With learned potential, on a structure that it relaxed and DFT didn't, we obtain for the (110) face of CsCl-type ScPd a ΔE_O* (MLFF energy and relaxation, not DFT-relaxed) of -2.31 eV, an E_ads of OH (MLIP energy and geometry, no DFT relaxation) of -2.16 eV and an O adsorption energy minus OH adsorption energy from a machine-learned potential (geometry optimised with that potential, not DFT) of -0.15 eV.
With learned potential, on a structure that it relaxed and DFT didn't, we obtain for the (101) face of Na-Pt-Cu compound NaPtCu (Imma, no. 74) a ΔE_O* (MLFF energy and relaxation, not DFT-relaxed) of 0.95 eV, an E_ads of OH (MLIP energy and geometry, no DFT relaxation) of -0.82 eV and an O adsorption energy minus OH adsorption energy from a machine-learned potential (geometry optimised with that potential, not DFT) of 1.77 eV.